Formula; Case; Functional; Remark; E_t − E_v (+1/0), Si [eV]
near-interface V_Si in the HfO2/SiO2/Si(110) gate stack; interface 1: upper (110) face of Si next to SiO2, distance into Si: 2.8 Å, site coordination: 4 Si; r2SCAN; "one site in one model; one charge is only metastable; includes a wider rearrangement of the stack; the same calculation in HSE06 missed its lab check"; -0.49
near-interface H interstitial in Al2O3/Si(001); 0.8 Å into the Si from interface 1, the upper (001) face of Si against Al2O3, bonded to 1 O at charge +1, bonded to 1 Si at charge -1; r2SCAN; "one site in one model; one charge is only metastable; its depth differs with its charge; the same calculation in HSE06 missed its lab check"; 1.37